Formula, Case, Theory, Remark, Result
gaseous Hf(NH2)2, name: diamidohafnium, B2GP-PLYP-D3(BJ)//ωB97X-D3(BJ), not checked against measurements; the spin-orbit correction may lower a closed shell slightly too much; more diffuse functions might bind the anion more, AEA 0.08 eV
gaseous SiCl(AsH3), name: (arsine)chlorosilicon, ωB97M-V//ωB97X-D3(BJ), not checked against measurements, AEA (anion rearranges) 3.24 eV